First-principles data

| crystal | symmetry | system | functional | remark | result |
|---|---|---|---|---|---|
| SiH2Cl2 + Si2Cl6 → SiH2ClSiCl3 + SiCl4 (silylation, gas phase) | - | - | ωB97M-V//ωB97X-D3(BJ) | - | Eckart tunnelling correction κ for the highest-energy TS at 100 °C 1; Eckart tunnelling correction κ for the highest-energy TS at 200 °C 1; Eckart tunnelling correction κ for the highest-energy TS at 300 °C 1; Eckart tunnelling correction κ for the highest-energy TS at 400 °C 1 |
| substrate-free ZrO2 film 6 cation layers thick, cut parallel to the (-111) plane of the monoclinic P21/c crystal | - | bare, doped with 2 N for O and 1 O vacancy per 44 Å² cell, dopants in the middle layers | r2SCAN on r2SCAN+rVV10 geometries | not checked against measurements | N solution energy E_sol (NH3 as source, H2O as by-product) 3.186 eV per N; magnitude of the doping-induced change in the vacuum-level step 0.24 eV |
| amorphous In2O3 | - | In atom (bonded to 4 O; 2.87 Å from the defect) at an O vacancy (charge 0; the missing O was bonded to 4 In; nearest metals In at 1.8 Å, In at 2.2 Å, In at 2.9 Å, In at 3.0 Å and In at 3.1 Å) | r²SCAN | such values missed their lab check, which had only other elements; a learned potential made the glass; it may ionize in a larger cell; includes a lasting rearrangement of the glass | quadrupole coupling constant C_Q of ¹¹⁵In 207 MHz; asymmetry parameter of the nuclear quadrupole interaction 0.84 |
| a-InGaZnO4 model prepared by cooling at 270 K/ps | - | O atom (neighbours Ga at 1.87 Å (which has 4 O), Ga at 2.04 Å (5 O), Zn at 2.24 Å (5 O), In at 2.25 Å (6 O), Zn at 2.48 Å (3 O); 3.72 Å from the defect) at an O vacancy (charge 0; the missing O was bonded to 1 In and 2 Zn; nearest metals Zn at 1.4 Å, In at 1.7 Å, Zn at 1.8 Å, In at 3.2 Å and Zn at 3.5 Å), 1 eV broadening, energies calibrated against the measured ZnO peak | LAK with a full core hole on r2SCAN geometries | such values missed their lab check; a learned potential made the glass; the structure isn't a minimum in HSE06 | O K-edge absorption onset at a cross section of 0.25 Mb 532.17 eV; centroid energy of the O K-edge absorption spectrum between 528 and 548 eV 538.47 eV; photon energy of the 1st of 2 absorption maxima at the oxygen K edge 534.6 eV; E_peak (O K-edge XAS, 2nd of 2 peaks) 538.8 eV |
| amorphous In-Zn oxide (In:Zn = 2:1) | - | O atom (bonded to 1 In and 3 Zn; 2.73 Å from the defect) at an O vacancy holding two H (charge 0; as two H on metals; the missing O was bonded to 2 In and 2 Zn; nearest metals In at 2.1 Å, Zn at 2.2 Å, Zn at 2.3 Å, In at 2.3 Å and Zn at 3.3 Å) | r²SCAN | such values missed their lab check; a learned potential made the glass | C_Q (e²qQ/h) of ¹⁷O -0.86 MHz; asymmetry parameter of the nuclear quadrupole interaction 0.08 |
| (11-20)-oriented 180° domain wall in Al0.167Sc0.417Ga0.417N with the wurtzite structure | - | armchair IDB, one random alloy configuration, 240 sites | r2SCAN+rVV10 | not checked against measurements | areal energy density of the domain wall 219 mJ/m²; mean energy barrier for one-step propagation of a planar domain wall 147 mJ/m² |
| Chevrel LiMo6S8 | - | r2SCAN lattice parameters and atomic positions | LAK | - | ballistic conductance per unit area across the (0001) plane 0.254 ×10¹⁵ S/m²; ballistic conductance per unit area across the (10-10) plane 0.212 ×10¹⁵ S/m²; ballistic conductance per unit area across the (11-20) plane 0.212 ×10¹⁵ S/m²; ballistic conductance per unit area across the (10-11) plane 0.223 ×10¹⁵ S/m² |
| an O vacancy with added NH near the interface of amorphous Al2O3 on amorphous InGaZnO4 | - | 2.0 Å into the amorphous Al2O3 from interface 1 | TASK | one site in one model; a metastable level in HSE06; the glass itself may hold the carrier; the same calculation in HSE06 missed its lab check | +1/0 CTL referenced to the VBM of amorphous InGaZnO4 0.28 eV |
| an O vacancy in amorphous In-Ga-Zn oxide (In:Ga:Zn = 4:1:1) | - | 174-atom sample no. 4 | r²SCAN | a learned potential made the glass; not checked against measurements; corrected for the glass's own relaxation | long-range migration barrier from the lowest-energy site, charge state +2 1.29 eV |
| diamond cubic Si | Fd-3m | Sn on Si's site next to interstitial Li, charge +1, atom: Si with 3 Si at 2.33 to 2.37 Å, 1 Li at 2.47 Å and 1 Sn at 2.58 Å, 2.5 Å from the defect | HSE06 ΔSCF on r2SCAN geometries | such values missed their lab check; one k-point can split like atoms by about 0.3 eV; the frozen core may make Si's shifts 10 to 20% too large | Si 2p core-level binding energy shift from the defect-free crystal 0.35 eV |
| Cu/Ti/Cu sandwich with fcc (111) leads and a 7-plane hcp Ti(0001) spacer | - | films in order from the bottom, supercell of 4/3/4 surface cells, strained ≤ 0.4% to match, close-packed rows of each film at 30° then 30° to those of the film below, lower and upper leads as twin variants | r2SCAN + Landauer transport | this method missed its lab check on sharp joins of pure metals; an idealized interface | RA 6.77 fΩ m²; average electron reflection coefficient 88.3 %; Landauer conductance per unit area 0.1305 ×10¹⁵ S/m² |
| a-InGaZnO (In:Ga:Zn = 3:1:2) | - | In atom (bonded to 6 O; 3.45 Å from the defect) at interstitial H (charge +1; as a hydroxyl; nearest metals In at 2.4 Å, In at 2.6 Å, In at 2.8 Å, In at 2.9 Å and In at 3.4 Å) | HSE06 on r2SCAN geometries | such values missed their lab check, which had only other elements; a learned potential made the glass | quadrupole coupling constant C_Q of ¹¹⁵In 212 MHz |
| aqueous conversion of [Ti(C10H12N2O8)(H2O)] (distorted pentagonal bipyramidal, singlet, ligand bound by 2 amine N and 4 carboxyl O) to [Ti(C10H12N2O8)(H2O)2] (dodecahedral, singlet, ligand bound by 2 amine N and 4 carboxyl O) | - | balanced by liquid water; ligand, in any protonation state: ethylenediaminetetraacetate | PBE0-D3(BJ)/SMD//B3LYP-D4 with no outer waters | not checked against measurements | standard Gibbs free energy change at 25 °C 27.9 kJ mol⁻¹ |
| silicon vacancy close to the Si(001)/HfO2 interface | - | 3.1 Å into the Si from interface 1, the upper (001) face of Si against HfO2, at a site bonded to 4 Si, Fermi level at the VBM of Si, against Si | r²SCAN | one site in one model; includes a wider rearrangement of the stack; not converged with the cell's size; not checked against measurements | defect formation energy E_f for q = +2 2.48 eV |
| amorphous SiO2 with 4.1 OH per nm² | - | reaction O-H* + Hf(NEtMe)4 → O-Hf(NEtMe)3* + HNEtMe (Hf(NEtMe)4 = tetrakis(ethylmethylamido)hafnium) at a full inhibitor layer of acetic acid (bound by AcOH + OH* → C2H3O2* + H2O; 3.4 per nm²), 1.45 nm² cell | optB88-vdW//r2SCAN+rVV10 | not checked against measurements; from a constrained structure, not a true saddle; one patch of a glass that a learned potential made; the slab has a lower form | saddle-point energy relative to the isolated reactants -0.72 eV; activation energy from the adsorbed state 0.58 eV |
| bare (110) face of tungsten | - | reaction Mo(NMe2)4 → Mo(NMe2)3* + NMe2* (Mo(NMe2)4 = tetrakis(dimethylamido)molybdenum) at a full inhibitor layer of butanethiol (bound by BuSH → C4H9* + S* + ½ H2; 2.7 per nm²), less one molecule per cell,, 1.48 nm² periodic slab, gas held at 10 Pa | transition-state theory on rev-vdW-DF2//r2SCAN+rVV10 | not checked against measurements; from a constrained structure, not a true saddle; its electronic state is in doubt; the inhibitors move aside, over an unknown barrier; the top may be a constrained point on the way into the layer; with estimated vibrations | lg(r_net / s⁻¹) per site, competing pathways excluded, T = 150 °C -9.9; lg(r_net / s⁻¹) per site, competing pathways excluded, T = 250 °C -9.1; lg(r_net / s⁻¹) per site, competing pathways excluded, T = 350 °C -8.5 |
| a shorted capacitor of wurtzite Al0.67Sc0.33N (0001) between Ti-ended TiN(111) electrodes | - | 10 cation planes thick, ordered alloy with zigzag chains of the rarer cation, rock-salt TiN strained to fit the film, abrupt single-domain model | RPBE on r2SCAN+rVV10 geometries | the same calculation in HSE06 missed its lab check; the electrode is strained by up to 5.6% | n-type SBH (polarization away from the interface) 0.61 eV; electron SBH at the interface on the head side of the polarization vector 1.62 eV; hole Schottky barrier height with polarization pointing away from the interface 2.43 eV; hole barrier Φh at the interface with positive bound polarization charge 1.42 eV |
| bare m-HfO2(-111) surface | - | one impact of a neutral 50 eV Ar atom, incident along the normal, aimed at a point 0.1 Å from the highest atom, which is O, on a line that passes 0.10 Å from O at the top and 1.82 Å from Hf 0.9 Å below the top, slab at 0 K, at the moment of the greatest force on the projectile | PBEsol on r2SCAN geometries | not checked against measurements; one trajectory, not a mean | E_pot relative to the resting slab plus the isolated projectile 22.05 eV |
| β-Ga2O3 | C2/m | interstitial H next to interstitial H, in its lowest form at each charge | HSE | not checked against measurements | ΔEf (q = 0) at a hydrostatic volume change ΔV/V0 = -1.5% 118 meV; ΔEf (q = 0) at a hydrostatic volume change ΔV/V0 = +1.5% -112 meV; formation energy at -2% (001) biaxial strain relative to the unstrained crystal, q = 0 280 meV; formation energy at +2% (001) biaxial strain relative to the unstrained crystal, q = 0 -235 meV; ΔE^f (q = 0, σ ∥ [100], ε = -1%) 58 meV; ΔE^f (q = 0, σ ∥ [100], ε = +1%) -54 meV |
| intermediate minimum on the potential energy surface for the gas-phase ligand exchange Rh(CH2CHCH2)(CO)2 + SiH2Cl2 → RhCl(CO)2 + SiH2ClCH2CHCH2 | - | S = 0, its only reacting bonds being the original Rh–C and the newly formed Rh–Cl | r2SCAN-D4//ωB97X-D3(BJ) | not checked against measurements | enthalpy at 298 K with respect to the infinitely separated reactants 15.2 kJ mol⁻¹ |
| freestanding (010)-oriented Hf0.5Zr0.5O2 thin film 6 cation layers thick, cut from the ferroelectric orthorhombic Pca2_1 phase | - | polar axis along c, alternating Hf and Zr planes, 2 H2O adsorbed per 27 Å² surface cell on each side | PBEsol on r2SCAN+rVV10 geometries | not checked against measurements; sensitive to the arrangement of H | unsigned vacuum potential jump ΔV_vac between opposite faces 0.00 eV |
| removal of one neutral hydrogen atom from a free, rearranged Hf(O)H⁺ ion to leave HfO⁺ | - | - | ωB97M-V//ωB97X-D3(BJ) | not checked against measurements | ΔE_diss(0 K) 2.84 eV |
| polar orthorhombic (space group No. 29) Hf0.5Zr0.5O2 co-substituted with Y (6.25% of cation sites) and Ge (3.12% of cation sites) plus compensating O-site vacancies (1.56% of O sites) | - | stress-free, one Zr15Hf14Y2GeO63 SQS, monodomain, 1 = long axis, 3 = polarization direction with fluorite as the nonpolar reference | r²SCAN | not checked against measurements | piezoelectric tensor component d31 -3.2 pm/V; piezoelectric tensor component d32 -2.2 pm/V; piezoelectric tensor component d15 -1.2 pm/V; piezoelectric tensor component d24 10.1 pm/V |
| gaseous SnF4(PH3) | - | - | PBE0-D3(BJ) | - | permanent electric dipole moment 6.33 D; ε_HOMO -9.66 eV; computed HOMO-LUMO energy gap 7.24 eV; zero-point vibrational energy (ZPVE) 91.5 kJ mol⁻¹; molar entropy under standard conditions of pressure, 298 K 406 J/(mol K); calculated harmonic wavenumber of the strongest IR absorption band 641 cm-1 |